Computed values

When yttrium orthoscandate in No. 62 is calculated with HSE06, the computed minimum direct energy gap is 6.33 eV and the bandgap calculated with spin–orbit coupling (SOC) is 6.33 eV. In experiments on YScO3 (amorphous), the band gap is 6.0 eV (film).
We ran HSE06 on Pt3K2S4 in No. 69 and found that its computed minimum direct energy gap is 2.45 eV.
When LiP3H2 in P21/c is calculated with HSE06, the computed minimum direct energy gap is 2.44 eV.
When CuNb2O6 in Immm is calculated with r2SCAN+U, the computed minimum direct energy gap is 1.92 eV.
When Cd3HgO4 in No. 65 is calculated with HSE06, the computed minimum direct energy gap is 0.79 eV and the bandgap calculated with spin–orbit coupling (SOC) is 0.53 eV.
When lanthanum rhodium oxide in No. 62 is calculated with HSE06, the computed minimum direct energy gap is 2.13 eV. Experimentally, it has a band gap of 1.6 eV.
When indium pyrosilicate in No. 14 is calculated with HSE06, the computed minimum direct energy gap is 4.78 eV, the density is 5.05 g/cm3 and the decomposition energy (negative if stable) is -9 meV per atom. Measurements on In2Si2O7 (C2/m) find a density of 5112 kg/m³, or 5.112 g/cm³.
When La3AlS6 in Cmc21 is calculated with HSE06, the computed minimum direct energy gap is 3.10 eV, the bandgap calculated with spin–orbit coupling (SOC) is 3.09 eV, the density is 4.05 g/cm3 and the decomposition energy (negative if stable) is -3 meV per atom.
When OsZrTe in No. 216 is calculated with HSE06, the computed minimum direct energy gap is 0.98 eV and the bandgap calculated with spin–orbit coupling (SOC) is 0.79 eV.
We ran r2SCAN on MgCa4Te3Se2 in No. 8 and found that its computed minimum direct energy gap is 2.76 eV.
When zinc(II) sulfide in No. 181 is calculated with HSE06, the computed minimum direct energy gap is 2.89 eV. In experiments on ZnS (β, F-43m), the band gap is 3.54 eV (300 K).
We ran HSE06 on BaSb2Te4 in No. 62 and found that its computed minimum direct energy gap is 0.83 eV and its bandgap calculated with spin–orbit coupling (SOC) is 0.55 eV.